First-principles data

r²SCAN gives the CrB-type VB (111) surface a work function of 4.65 eV.